DFT results

Compound	Space group	Case	Method	Remark	Surface energy [J/m²]
BaBAsO5	P3121, trigonal	(21-30)-oriented surface	r2SCAN	-	0.6
Rh3In6Te	Fmm2, orthorhombic	(131)-oriented surface	r2SCAN	-	0.9
Ca17CuMo5ReO36	P1, triclinic	(10-2)-oriented surface	r2SCAN	perhaps lowered by a distortion	1.0
ordered AlSb0.75As0.25	Pmn21, orthorhombic	(120)-oriented surface	r²SCAN+rVV10	-	0.7
K2Na13	P42/mnm	(111) surface	r2SCAN	-	0.2
Mg2TiO4	P2/c	(10-1) surface	r2SCAN	-	1.5
Tl3TeO3F3	R3m	(11-20) surface	r2SCAN	-	0.2
SrIr2Si2	P4/nmm, tetragonal	(001)-oriented surface, a different cut	r2SCAN	-	1.2
CoGaGe	Pnma, orthorhombic	(112)-oriented surface, spin-unpolarized	r2SCAN	-	0.9
Ta3Ni2Si	Fd-3m, cubic	(311)-oriented surface, spin-unpolarized	r2SCAN	-	2.8
AcNiC2	Cc, monoclinic	(021)-oriented surface, spin-unpolarized	r2SCAN	-	0.8
Hf3TaO6	Cmm2	(001) surface	r2SCAN	-	1.4
La2Pd6Si	R-3m, rhombohedral	(10-11)-oriented surface	r2SCAN	-	1.1
Ba2PtH4	Pnma, orthorhombic	(100)-oriented surface	r²SCAN+rVV10	may be polar	0.8
HfNbBC	Cmcm, orthorhombic	(101)-oriented surface	r2SCAN	-	2.4
AlRuO3	R32	(10-17) surface	r2SCAN	may be polar	2.2
CsTiO(OH)3	R-3m, rhombohedral	(10-14)-oriented surface	r2SCAN	-	0.2
Zn5In2Sn5N12	Pc, monoclinic	(010)-oriented surface	r²SCAN+rVV10	-	1.8
Hf2ZrOs3Ir3Al3	P3m1, trigonal	(10-14)-oriented surface	r2SCAN	may be polar	2.6
Ac2GaAlO6	P4/mmm	(112) surface	r2SCAN	-	1.6
SiAs2O5	Pbcm, orthorhombic	(001)-oriented surface	r2SCAN	-	0.1
CrGa4	Im-3m, cubic	(321)-oriented surface, spin-unpolarized	r2SCAN	-	1.6
BaYS2	R-3m, rhombohedral	(10-17)-oriented surface	r2SCAN	-	0.7
Ag2ZrO3	C2/m, monoclinic	(110)-oriented surface	r2SCAN	-	0.7